Computed values

crystal; space group; functional; bulk modulus [GPa]
ordered W0.5Mo0.5Rh; Pmm2, No. 25; MACE-MPA-0 (machine-learned potential); 302
Cu2AgZn; P4/mmm, No. 123; MACE-MPA-0 (machine-learned potential); 104
GaAl4P4Bi; R3m; PET-OMat-S (machine-learned potential); 67
TiWIrAl3; Amm2, No. 38; SevenNet-0 (machine-learned potential); 146